Simulation summary

Formula, Space group, Theory, States at the Fermi level [per eV per atom]
TiCuZn, P4/nmm, DFT (r2SCAN), 0.29
LaZrCo, "P4/nmm, No. 129", DFT (r2SCAN), 0.91
Rh4Zn3Sn, "P4/mmm, No. 123", DFT (r2SCAN), 0.30
Zr2NbSn, "P4/mmm, No. 123", DFT (r2SCAN), 0.65
CeEuAl2O6, "Imm2, No. 44", DFT (r2SCAN), 1.00
PdZnInGa, Cm, DFT (r2SCAN), 0.25
NbRh, "Pmma, No. 51", DFT (r2SCAN), 0.93
BaAuIn2Sn, "I4mm, No. 107", DFT (r2SCAN), 0.33